Compound	Case	Theory	Remark	net number of Mo atoms deposited per unit area per cycle at 200 °C [atoms/nm²]	net number of Mo atoms deposited per unit area per cycle at 300 °C [atoms/nm²]	net number of Mo atoms deposited per unit area per cycle at 400 °C [atoms/nm²]
thermal ALD of Mo on Mo(110) from Mo(PhEt)2, then NH3	doses: 10 Pa for 2 s then 100 Pa for 10 s, with 5 s purges, PhEt: ethylbenzene	a mean-field microkinetic model on rev-vdW-DF2 (worse than guessing on published processes)	this model missed its lab check; the model has no sink for the precursor's carbon, so any that stays limits growth; no growth of Mo, with solid C favoured; that may be false, as this functional puts deposition too far uphill	0.00	0.00	0.00